* dissociation of adsorbed CN into adsorbed C and N atoms on the Al/Co-terminated CoAl(110) surface: RPBE//rev-vdW-DF2 (remark: not checked against measurements) reaction energy (each species adsorbed separately) 0.34 eV
* non-crystalline SiOₓ of composition x = 1.75 (Si40O70 cell), reaction Si-Si + HBr → Si-Br + H-Si of one molecule with one Si-Si bond, scission of a representative 2.32 Å Si–Si bond, attacked end attached to 3 O and 1 Si, leaving end to 2 O and 2 Si at 106°, 106° and 117° relative to the scissile bond: r2SCAN on r2SCAN+rVV10 geometries (remark: the same calculation in r2SCAN+rVV10 missed its lab check on reaction energies; the glass is a bond-switching model; other bonds change too) reaction energy (from the free gas and the empty glass, negative if favourable) 2.43 eV
* the reaction Co(CH2CHCH2)(CO)3* → Co(CH2CHCH)(CO)3* + H* on Co/Si-terminated CoSi(100) precovered with 3.8 CO per nm², 1.56 nm² cell: rev-vdW-DF2 (remark: this method puts whole depositions too far uphill) reaction energy (each species adsorbed separately) -0.13 eV
* a-SiO2 (1.4 free OH nm⁻²), etch step (*O)3SiF + HF(g) → (*O)2SiF2 + *OH (HF breaking the Si-O back bond, with a neighbouring group of the surface as the proton's relay), Si site with initial bond lengths Si-F 1.58 Å and Si-O 1.62, 1.64, 1.66 Å, breaking the 1.62 Å bond, 1.45 nm² cell: HSE06-D3(BJ)//r2SCAN+rVV10 (remark: not checked against measurements; one patch of a glass that a learned potential made; one site of one small amorphous model; the surface is metastable, as it has a lower form) reaction energy (from the separated reactants to the product, at the best site found) -1.93 eV
* Langmuir–Hinshelwood step H2* + Cl* → HCl* + H* on Cl-precovered (7.8 Cl per nm²) Al/Ir-terminated IrAl(110), supercell area of 1.02 nm²: RPBE//rev-vdW-DF2 (remark: not checked against measurements; the layer rearranges into a higher form than its reference, and a lower one may exist) reaction energy (each species adsorbed separately) -0.96 eV
* transfer of an H atom from adsorbed Mo((CH3)3CN)2(N(CH3)2)2 to the Mo(110) surface, giving Mo((CH3)3CN)2(CH3NCH2)(N(CH3)2)* + H*, with 24.0 B atoms per nm² already adsorbed, supercell area of 1.75 nm²: optB88-vdW//rev-vdW-DF2 (remark: this method puts whole depositions too far uphill; the search may have missed a lower arrangement of the layer; the products may have a lower form, or attract) reaction energy (each species adsorbed separately) -0.02 eV
* reaction (Cp)* → cyclo[CCHCHCHCH]* + H* on Si-terminated NiSi2(111) precovered with 5.2 CH3 per nm², supercell area of 1.15 nm²: optB88-vdW//rev-vdW-DF2 (remark: not checked against measurements) reaction energy (each species adsorbed separately) 0.12 eV
* decomposition of HCHO* into HCO* and H* over Ru(0001) with MeCp preadsorbed at 1.9 × 10¹⁴ cm⁻², supercell area of 1.59 nm²: optB88-vdW//rev-vdW-DF2 (remark: not checked against measurements; an adsorbed state may be short-lived) reaction energy (each species adsorbed separately) -0.52 eV
* the reaction SiH2Br2* → SiH2Br* + Br* on Si-terminated HfSi(210) (axes b < c < a): rev-vdW-DF2 (remark: not checked against measurements) reaction energy (each species adsorbed separately) -0.49 eV
* (110)-oriented silicon in which every top surface atom carries one H atom, etch step (*Si)SiH3 → *SiH + SiH2(g) (SiH2 leaving; once the site has reacted with 2 H2), cell area 1.25 nm²: RPBE//r2SCAN+rVV10 (remark: r2SCAN+rVV10 missed its lab check on desorption; may include the relief of strain in an etched pit) reaction energy (to the separated products) 1.14 eV
* reaction cyclo[C(CH3)(CHC(CH3)(O))OSi]* → SiC(CH3)(CHC(CH3)(O))(O)* on Rh(100): optB88-vdW//rev-vdW-DF2 (remark: not checked against measurements) reaction energy (each species adsorbed separately) 1.79 eV
* amorphous-phase Zr2Al2O7, reaction Zr-O + HBr → Zr-Br + H-O of one molecule with one Zr-O bond, lowest value found among bonds of this type: PBE0-D3(BJ) on r2SCAN+rVV10 geometries (remark: the same calculation in r2SCAN+rVV10 missed its lab check on reaction energies; a learned potential made the glass; the search is unsure in glasses with a metal; the attacked bond doesn't fully break) reaction energy (from the free gas and the empty glass, negative if favourable) -0.66 eV
* Ge(001)-(2×1), bare except at the reaction site, reaction BCl* → B* + Cl* (decomposition of an adsorbed fragment; the group's Cl moves to a surface Ge atom that is bonded to its site) bridging neighbouring atoms of two dimers in one row (Ge and Ge), 2.56 nm² supercell: HSE06-D3(BJ)//r2SCAN+rVV10 (remark: not checked against measurements; the reference surface relaxed to a lower form; the surface rearranged as it relaxed) reaction energy 0.69 eV
* splitting of CHCCHCHCHC* into CHCCH* + CHCHC* on the mixed nitrogen/titanium-terminated TiN(100) surface: rev-vdW-DF2 (remark: not checked against measurements) reaction energy (each species adsorbed separately) 1.16 eV
* reaction Zr(CH3)2Cp2* → Zr(cyclo[CCHCHCHCH])(CH3)2(Cp)* + H* on Al-terminated D023-ZrAl3(110): r2SCAN+rVV10//rev-vdW-DF2 (remark: this method puts whole depositions too far uphill) reaction energy (each species adsorbed separately) -0.34 eV
* α-Al2O3(0001) with no adsorbates, reaction SiCl3* → SiCl2* + Cl* (further dissociation; following Si2Cl6 → SiCl3* + SiCl3*; the grafted Si is bonded to one O of the surface; SiCl3 = trichlorosilyl), 1.37 nm² supercell: HSE06-D3(BJ)//r2SCAN+rVV10 (remark: not checked against measurements; the initial surface has a lower form) reaction energy -1.90 eV
* hydroxylated wurtzite ZnO (0001) bearing 5.6 bridging OH/nm², reaction O-H* + O-ZnCl* → (O)2Zn* + HCl (later ligand exchange; following O-H* + ZnCl2 → O-ZnCl* + HCl; the grafted Zn is bonded to one O and one OH of the surface), cell area 1.08 nm²: HSE06-D3(BJ)//r2SCAN+rVV10 (remark: not checked against measurements; the polar slab has an unscreened field) reaction energy (to the separated products) 3.07 eV, reaction energy (to the separated products, at the best site found) 2.91 eV, reaction energy (to the adsorbed products, before desorption) 2.63 eV, desorption energy of the gaseous product 0.44 eV
* the reaction CHCHCC* → C2H2* + C2* on Al-terminated Ni2Al3(10-11): optB88-vdW//rev-vdW-DF2 (remark: not checked against measurements) reaction energy (each species adsorbed separately) 0.14 eV
* splitting of surface-bound Al(N(CH3)3) into Al and N(CH3)3 adsorbates on a NiAl(100) slab terminated by a layer of aluminum: rev-vdW-DF2 (remark: this method puts whole depositions too far uphill) reaction energy (each species adsorbed separately) 0.01 eV
* clean GaAs(111)B-2×2, reaction H2S(g) → SH* + H* (dissociative adsorption) at two atoms of one trimer (bare As and bare As), 1.66 nm² cell: HSE06-D3(BJ)//r2SCAN+rVV10 (remark: not checked against measurements; other bonds change too) reaction energy (from the separated reactants to the product) 1.28 eV
* formation of SiN(CH3)2* and Cl* from adsorbed SiClN(CH3)2 on (010)-oriented ScSi with Sc/Si surface termination (Miller indices for c < a < b): r2SCAN+rVV10//rev-vdW-DF2 (remark: not checked against measurements) reaction energy (each species adsorbed separately) -1.64 eV
* hydroxylated (0001) surface of hexagonal La2O3 with 10.0 OH groups per nm², reaction O-H* + O-AlMeCl* → (O)2AlCl* + CH4 (later ligand exchange; following O-H* + AlMe2Cl → O-AlMeCl* + CH4; the grafted Al is bonded to one O and one OH of the surface), 1.20 nm² supercell: r2SCAN+rVV10 (remark: not checked against measurements) reaction energy (to the separated products) 0.52 eV, reaction energy (to the separated products, at the best site found) -0.45 eV, reaction energy (to the adsorbed products, before desorption) 0.96 eV
* surface reaction CHCHCHCHCHCH_ads → CHCHCHCHCHC_ads + H_ads on single-crystal Pt(111): RPBE//rev-vdW-DF2 (remark: not checked against measurements) reaction energy (each species adsorbed separately) -0.01 eV
* splitting of CH3CH(CH3)NCC* into CH3CH(CH3)N* + C2* on the mixed cobalt/silicon-terminated CoSi2(110) surface: RPBE//rev-vdW-DF2 (remark: not checked against measurements) reaction energy (each species adsorbed separately) -0.50 eV